First-principles data

Calculations on MgCN2 in No. 194 with optB88-vdW yield a volume of 11.1 A^3/atom.
Calculations on Ba2Lu2O5 in No. 123 with SCAN+rVV10 yield a volume of 16.9 A^3/atom.